polar orthorhombic (Pca21) HfO2 with Sc on 12.5% of the cation sites and compensating vacancies on 3.12% of the O sites, (001) film at +2% biaxial strain, one quasi-random Hf28Sc4O62 cell, lowest unconstrained path found for polarization reversal in 32 formula units
functional: r²SCAN+rVV10
remark: not checked against measurements; the path passes a structure below both polar states
barrier height for polarization switching: 23.9 meV per formula unit